With HSE, we obtain for CdHgMg₃SeTe₄ in Cm, #8 a Hill-averaged shear modulus G_H of 14.42 GPa, an E_Hill of 38.57 GPa, a ΔE_mix vs. Imm2 Cd₄HgSeTe₄ and Imm2 Mg₄HgSeTe₄ of -3.362 meV/atom, a VRH Poisson's ratio of 0.337, a v_L (polycrystal) of 3.456 km/s and an isotropic aggregate V_S of 1.713 km/s. Calculations on the Ag₂Ba₂Se₅Th(100) surface in C2/m, #12 (6.3 Å thick film) with HSE yield a surface energy of 0.51 J/m2.